{"compound": "Tl2CdGeSe4", "space_group": "I-42m", "method": "r2SCAN+rVV10", "E_form [eV/atom]": -0.53}
{"compound": "C4Ce8O3", "space_group": "C2/m, #12", "method": "r2SCAN meta-GGA", "E_form [eV/atom]": -1.44}
{"compound": "Sm5Nb2O12", "space_group": "C2/m", "method": "r2SCAN meta-GGA", "E_form [eV/atom]": -3.53}
{"compound": "Al2Au4Gd3", "space_group": "C2/m, #12", "method": "r2SCAN meta-GGA", "E_form [eV/atom]": -0.83}
{"compound": "Ca2CrO7P", "space_group": "Cm, #8", "method": "r2SCAN+U", "E_form [eV/atom]": -2.77}
{"compound": "Sc3CoNi2", "space_group": "Cmmm", "method": "r2SCAN meta-GGA", "E_form [eV/atom]": -0.42}
{"compound": "Ag2Ga3Sc3", "space_group": "Cmcm, #63", "method": "r2SCAN meta-GGA", "E_form [eV/atom]": -0.49}
{"compound": "Ag2F7Sr2", "space_group": "C2/m, #12", "method": "r2SCAN meta-GGA", "E_form [eV/atom]": -2.73}
{"compound": "HeAs2O3", "space_group": "Fd-3m", "method": "r2SCAN+rVV10", "E_form [eV/atom]": -1.07}
{"compound": "Ge2RuSc6", "space_group": "P-62m, #189", "method": "r2SCAN meta-GGA", "E_form [eV/atom]": -0.68}
{"compound": "BiBr6In2Rb", "space_group": "R3, #146", "method": "r2SCAN+rVV10", "E_form [eV/atom]": -0.98}
{"compound": "As2BaRh", "space_group": "Fmm2, #42", "method": "r2SCAN meta-GGA", "E_form [eV/atom]": -0.91}
{"compound": "CuInSr2", "space_group": "Amm2, #38", "method": "r2SCAN meta-GGA", "E_form [eV/atom]": -0.24}
{"compound": "Sc2Ir3Sn2", "space_group": "R3m", "method": "r2SCAN meta-GGA", "E_form [eV/atom]": -0.84}
{"compound": "La11Pd4Al9", "space_group": "Cmmm", "method": "r2SCAN meta-GGA", "E_form [eV/atom]": -0.58}
{"compound": "Pd14AuTe", "space_group": "Amm2", "method": "r2SCAN meta-GGA", "E_form [eV/atom]": -0.04}
{"compound": "Mn4Pd4Pt5", "space_group": "I4/m, #87", "method": "r2SCAN meta-GGA", "E_form [eV/atom]": -0.49}
{"compound": "CoNi14Zn", "space_group": "Amm2", "method": "r2SCAN meta-GGA", "E_form [eV/atom]": 0.00}
{"compound": "Au4Ir3La8Pt", "space_group": "R-3m, #166", "method": "r2SCAN meta-GGA", "E_form [eV/atom]": -0.91}
{"compound": "Fe8MgTa3", "space_group": "P3m1, #156", "method": "r2SCAN meta-GGA", "E_form [eV/atom]": -0.02}
{"compound": "CaIr8Y3", "space_group": "R3m, #160", "method": "r2SCAN meta-GGA", "E_form [eV/atom]": -0.80}
{"compound": "Ba2In4Sr3", "space_group": "P-3m1, #164", "method": "r2SCAN meta-GGA", "E_form [eV/atom]": -0.46}
{"compound": "Al4Ge2PdY", "space_group": "R-3m, #166", "method": "r2SCAN meta-GGA", "E_form [eV/atom]": -0.61}
{"compound": "ordered BiSb0.5As0.5", "space_group": "R-3m, #166", "method": "r2SCAN+rVV10", "E_form [eV/atom]": 0.04}
{"compound": "BrCClHf2", "space_group": "P3m1, #156", "method": "r2SCAN+rVV10", "E_form [eV/atom]": -1.56}
{"compound": "W6PCl17", "space_group": "C2", "method": "r2SCAN+U+rVV10", "E_form [eV/atom]": -0.89}
{"compound": "Sc3HfC2S2", "space_group": "P3m1", "method": "r2SCAN meta-GGA", "E_form [eV/atom]": -1.54}
{"compound": "CdCl6Mn2", "space_group": "P-31m, #162", "method": "r2SCAN+U+rVV10", "E_form [eV/atom]": -1.54}
{"compound": "I6In2RbTb", "space_group": "R3, #146", "method": "r2SCAN+rVV10", "E_form [eV/atom]": -1.15}
{"compound": "AcO6ScTe", "space_group": "P312, #149", "method": "r2SCAN meta-GGA", "E_form [eV/atom]": -2.73}
{"compound": "K4O12Pu3Sc", "space_group": "Im-3m, #229", "method": "r2SCAN meta-GGA", "E_form [eV/atom]": -2.73}
{"compound": "AsN2STi4", "space_group": "P-6m2, #187", "method": "r2SCAN meta-GGA", "E_form [eV/atom]": -1.60}